Computed values

Crystal  System  Functional  Remark  Result
amorphous multicomponent oxide with In, Ga and Zn cations in a mole ratio of 2:1:3  O atom (bonded to 2 In, 1 Ga and 1 Zn at 1.92 to 2.19 Å), defect-free, quenched sample 3  HSE06 on r²SCAN geometries  such values missed their lab check; a learned potential made the glass  ¹⁷O quadrupolar coupling constant C_Q 1.12 MHz
ScF3(100) at its sixfold site  reaction Sc(NH3)2* + 3 F* → Sc vacancy + ScF3(NH3)2(g) at a top Sc atom (originally bonded to 6 F), 1.62 nm² cell  rev-vdW-DF2//r²SCAN+rVV10  not checked against measurements; a state may be metastable; includes a rearrangement of the surface; the vacancy's form may be peculiar to r2SCAN+rVV10  desorption energy of the volatile etch product 3.53 eV